Crystal & Case & Method & Remark & A_iso(⁷⁵As) [MHz] & ⁷⁵As anisotropic HFCC (A∥ − A_iso)/2 [MHz] \\
\hline
zinc-blende GaAs & interstitial Fe, charge +2, spin 2, about C3v symmetry, nucleus: As with 4 Ga at 2.43 to 2.46 Å, 4.7 Å from the atom with the most spin, mean of 3 alike & r2SCAN on HSE06 geometries & the isotropic part lacks core polarization; in a test radical the isotropic part was over 25% off the all-electron value & 3.06 & 0.77 \\